DFT-r2SCAN predicts that CaGa2Al4 [P42/mnm] has a ρλ product along the least favorable axis of 23.2 ×10⁻¹⁶ Ω m².

r²SCAN shifted to the HSE06 gap gives ScInF4 [C2/c, No. 15] a refractive index at 589 nm normal to the bc plane of 1.78, a refractive index n along [010] at λ = 589 nm of 1.81 and an index of refraction along c at a wavelength of 589 nm of 1.89.